At the optB88-vdW//rev-vdW-DF2 level, cyclo[CH(O)CHCH$_{2}$CH$_{2}$CHCH]* + * → cyclo[CH(O)CHCH$_{2}$CHCHCH]* + H* over Rh(211) (remark: not checked against measurements) shows an energy change of the surface reaction, each species adsorbed on its own of -0.49 eV.
At the optB88-vdW//rev-vdW-DF2 level, *CH$_{3}$CH$_{2}$CH$_{2}$CH$_{2}$ → *CH$_{3}$CH$_{2}$CH$_{2}$CH + *H on C54-TiSi$_{2}$(111) (Si-terminated) (remark: not checked against measurements) shows an energy change of the surface reaction, each species adsorbed on its own of 0.35 eV.